When Cd2Hg6SeSTe6 (R3m) is calculated with DFT (PBEsol), the density is 7.345 g/cm³, the mean distance to the nearest neighbour is 2.697 Å, the lattice constant a is 9.018 Å, the lattice constant c is 22.20 Å, the mean distance from Se to its 4 nearest neighbours is 2.688 Å and the mean distance from S to its 4 nearest neighbours is 2.605 Å. We ran DFT (PBE) on a chalcopyrite-type zinc tin antimonide(110) slab (6.8 Å film) and found that its work function is 4.62 eV. We ran DFT (PBE) on a neutral vacant Cs site in cesium silver indium chloride double perovskite (No. 225) (30-atom cell) and found that its mean outward shift of the defect site's first shell of neighbours is 0.062 Å and its largest shift of a host atom is 0.103 Å. When Na<sub>3</sub>LiBrCl<sub>3</sub> (No. 160) is calculated with DFT (PBE), the volume is 29.1 Å³/atom. When a neutral C-on-Ge antisite in GeSi5C6 (P3m1) (48-atom cell) is calculated with DFT (PBEsol), the mean outward shift of the defect site's first shell of neighbours is -0.272 Å and the largest shift of a host atom is 0.310 Å. When CaCu<sub>2</sub>Pt<sub>3</sub> (No. 65) is calculated with DFT (PBEsol), the volume is 16.4 Å³/atom. We ran DFT (PBE) on a GaAl<sub>4</sub>N<sub>5</sub>(100) slab (No. 12) (8.4 Å film) and found that its work function is 5.16 eV. We ran DFT (PBE) on TaW<sub>3</sub>S<sub>6</sub>Te<sub>2</sub> (No. 156) (remark: doubtful) and found that its density of states within about 0.4 eV of the Fermi level is 0.245 states/eV per atom. We ran PBE+D3(BJ) on NaAlTe<sub>2</sub> (No. 38) and found that its density of states within about 0.4 eV of the Fermi level is 0.356 states/eV per atom. When Ta<sub>3</sub>Nb<sub>5</sub>N<sub>8</sub> (No. 156) is calculated with optB88-vdW, the density of states within about 0.4 eV of the Fermi level is 0.105 states/eV per atom. We ran DFT (PBE) on the (110) surface of VPtNi (Imm2) (8.7 Å film) and found that its mean distance to the nearest neighbour is 2.505 Å, its distance between the film's outermost nuclei is 6.472 Å and its shortest distance between two atoms is 2.462 Å. When a 3C-silicon carbide(110) slab (9.3 Å film, hydrogen-capped) is calculated with DFT (r2SCAN), the computed band gap is 2.43 eV. When bulk SiC (3C, F-43m) is measured, the band gap is 2.39 eV. We ran DFT (PBEsol) on a neutral vacant P site (next to 3 Al and 1 Ga) in Ga<sub>2</sub>AlP<sub>3</sub> (No. 156) (24-atom cell, from the pure elements) (remark: doubtful: it includes the strain energy of another functional's geometry) and found that its formation energy is 3.86 eV. When a BaAg<sub>2</sub>SnS<sub>4</sub>(010) slab (No. 23) (7.1 Å film) is calculated with SevenNet-0 (machine-learned potential), the surface energy is 0.17 J/m2. We ran DFT (PBE) on a neutral vacant Cu site in 2H-GaCuO<sub>2</sub> (No. 194) (32-atom cell) and found that its mean outward shift of the defect site's first shell of neighbours is 0.057 Å and its largest shift of a host atom is 0.057 Å. When a (001) film of Na<sub>2</sub>CuInP<sub>2</sub> (about 7 Å thick) is calculated with r2SCAN+D3(BJ), the ionization potential is 2.25 eV. We ran MACE-MPA-0 (machine-learned potential) on a Sr-for-Ba substitution in Ba<sub>3</sub>P (No. 162) (1 in 18) and found that its substitution energy is 0.01 eV. When a sheet of TaNbS<sub>4</sub> (No. 8) (1 layer) is calculated with PW91, the work function is 6.15 eV. We ran DFT (PBEsol) on Y2AlGa3N6 (P1) and found that its electron effective mass is 0.71 m_e. We ran DFT (r2SCAN) on a neutral Sb-on-Se antisite (next to 3 In and 3 Sb) in a sheet of InSbSe<sub>3</sub> (35-atom cell) (remark: doubtful) and found that its work function is 5.86 eV. When a TiTa(010) slab (No. 65) (18.6 Å film) is calculated with DFT (PBEsol), the density of states within about 0.2 eV of the Fermi level is 1.788 states/eV per atom. We ran DFT (PBEsol) on a neutral C interstitial in Zr<sub>2</sub>CN (No. 129) (32-atom cell) and found that its density of states within about 0.4 eV of the Fermi level is 0.244 states/eV per atom. When Rb<sub>2</sub>MnTe<sub>2</sub> (No. 15) is calculated with DFT (PBEsol), the lattice constant a is 10.31 Å, the lattice constant b is 14.56 Å and the lattice constant c is 7.006 Å. When a TiMoCo<sub>2</sub>Si<sub>2</sub>(010) slab (No. 26) (13.8 Å film) is calculated with DFT (PBEsol), the mean distance to the nearest neighbour is 2.344 Å, the distance between the film's outermost nuclei is 12.43 Å and the shortest distance between two atoms is 2.232 Å.